DFT results

Compound & Symmetry & Case & Functional & Remark & Lowest optical phonon at the zone centre (negative if imaginary) [cm⁻¹] \\
\hline
WPt$_{3}$Si$_{4}$ & Pm & - & PET-OMAD-S (machine-learned potential) & - & 68.88 \\
MgCdTe2 & P-4m2 & -2.4% uniaxial strain along [001], other dimensions held & PET-OMat-S (machine-learned potential) & - & 41.46 \\
marcasite-type FeSe2 & Pnnm & +2% biaxial strain in the (010) plane, other dimensions held & WC & - & 145.4 \\
AlB2-type WB2 & P6/mmm & - & MS2 & - & 223.4 \\
antiperovskite Sc$_{3}$InN & Pm-3m & -4.5% equibiaxial strain in (001) & PBEsol & - & 162.4 \\
SrPbHf$_{2}$O$_{6}$ & I4mm & - & MACE-MPA-0 (machine-learned potential) & - & -110.9 \\
WC-type tantalum mononitride & - & uniaxial strain ε = +0.8% along [1-100] & MACE-MPA-0 (machine-learned potential) & - & 417.8 \\
CsSc$_{2}$P$_{2}$ & I4/mmm & - & MACE-MPA-0 (machine-learned potential) & doubtful: it relaxed to a cell whose proportions differ from the given one's by over 8% & -32.44 \\